First-principles data

Within r²SCAN, CaOBr$_2$ (space group Cm) is found to have an E$_f$ of -1.71 eV per atom. Within r2SCAN+rVV10, Fr2VS2 (space group Ibam) is found to have a m$_e$* of 1.60 m_e. Within r2SCAN+rVV10, C14H12Cl2OS (space group P1) is found to have a Bader volume averaged over C sites of 10.7 Å^3, a Bader volume averaged over H sites of 6.3 Å^3, a Bader volume averaged over O sites of 17.9 Å^3, a Bader volume averaged over S sites of 16.3 Å^3 and a Bader volume averaged over Cl sites of 29.7 Å^3. the Mg-Cr-In compound MgCrIn$_5$ (space group P4/mmm) was studied in r²SCAN, where its NN Cr–In separation equals 2.87 angstrom, its nearest-neighbour spacing d(In–In) equals 3.11 angstrom and its NN Mg–In separation equals 3.15 angstrom. Within r²SCAN, ZrCrSi (space group Pnma) is found to have a largest sphere-integrated spin magnetic moment of 2.72 μB and an energy difference E$_{non}$-AM − E$_{AM}$ between the most stable non-altermagnetic and altermagnetic orders of -309 meV per magnetic atom. the rubidium strontium plutonium chloride RbSrPuCl$_6$ (space group P$\bar{3}$1c) was studied in HSE06, where its calculated direct gap E$_g$^dir equals 3.72 eV. the Ni-Ag-Zn compound Ni$_5$AgZn$_6$ (space group Cmmm) was studied in r²SCAN, where its Re(ε) at 633 nm equals -7.0 and its imaginary part of the dielectric function at 633 nm equals 13. the zinc manganese fluoride Zn$_3$MnF$_8$ (space group Cm) was studied in r2SCAN+U shifted to the HSE06 gap, where its static refractive index n(0) equals 1.46, its high-frequency dielectric constant equals 2.12, its 589 nm refractive index equals 1.47, its long-wavelength birefringence equals 0.011, its birefringence Δn at 589 nm equals 0.011 and its constringence equals 69. Within r2SCAN+rVV10 shifted to the HSE06 gap, Sc$_2$GeI$_2$ (space group R$\bar{3}$m) is found to have a static refractive index n(0) of 3.41, a high-frequency dielectric constant of 11.6, a 589 nm refractive index of 2.35, a long-wavelength birefringence of 0.669, a birefringence Δn at 589 nm of 1.791 and a lowest photon energy with direct absorption coefficient α$_{dir}$ ≥ 1 μm⁻¹ of 1.18 eV. the zirconium copper silicide ZrCuSi (space group Pnma) was studied in r²SCAN, where its plasma energy equals 3.16 eV, its square root of the mean-square Fermi velocity equals 3.84 ×10⁵ m/s, its figure of merit ρ$_{0λ}$ equals 19.6 ×10⁻¹⁶ Ω m², its lowest free-carrier plasma energy equals 2.76 eV, its largest principal plasma frequency equals 3.80 eV and its ρλ along the most favorable axis equals 14.0 ×10⁻¹⁶ Ω m². the Ag-Zn-Al compound Ag$_3$Zn$_4$Al$_4$ (space group P$\bar{1}$) was studied in r²SCAN, where its Bader volume averaged over Ag sites equals 19.9 Å^3, its Bader volume averaged over Zn sites equals 15.5 Å^3 and its Bader volume averaged over Al sites equals 12.9 Å^3. Within r²SCAN, the Ti-Co-Pd-Al compound TiCoPdAl (space group F$\bar{4}$3m) is found to have a largest sphere-integrated spin magnetic moment of 1.60 μB. Within r2SCAN + spin-orbit coupling, Y$_2$Ag$_2$TeSe$_3$ (space group Cm) is found to have a r2SCAN band gap with spin-orbit coupling of 1.07 eV. the cesium strontium tin bromide Cs$_2$SrSnBr$_6$ (space group P4/mmm) was studied in r2SCAN+rVV10, where its bromine 4p band centre (filled states only, valence band top at zero) equals -3.16 eV. CaCo$_3$Si$_4$O$_{12}$ (space group P1) was studied in r2SCAN+U, where its m$_e$* equals 35.00 m_e. InGaSn2S5 (space group Cmc21) was studied in HSE06, where its calculated direct gap E$_g$^dir equals 1.65 eV, its calculated band gap including spin-orbit coupling equals 1.18 eV and its calculated lowest direct energy gap with spin–orbit effects equals 1.63 eV.